Simulation summary

O-vacancy–N complex near the interface of non-crystalline Al₂O₃ on ZnO(112̄0), d_int = 0.5 Å (in ZnO, from interface #1) by HSE06 (remark: one site in one model; not checked against measurements) -> passivation reaction energy (negative if exothermic) exchanging atoms with N2 molecules (Fermi level at mid-gap of ZnO) 1.99 eV, passivation reaction energy (negative if exothermic) from NH3, releasing 3/2 H2 (Fermi level at mid-gap of ZnO) 3.10 eV